Computed values

Task: estimate the r²SCAN result for LaIrGeP (space group P4/nmm).
Answer: interband part of Im ε(ω) at a photon energy of 3 eV 12 and interband part of Im ε(ω) at a photon energy of 5 eV 10

Task: estimate the r²SCAN result for Al5CuNi6 (space group Immm, no. 71).
Answer: interband part of Im ε(ω) at a photon energy of 0.5 eV 42, interband part of Im ε(ω) at a photon energy of 0.75 eV 10, interband part of Im ε(ω) at a photon energy of 1 eV 7.3, interband part of Im ε(ω) at a photon energy of 1.25 eV 7.7, interband part of Im ε(ω) at a photon energy of 1.5 eV 7.9 and interband part of Im ε(ω) at a photon energy of 2 eV 9.1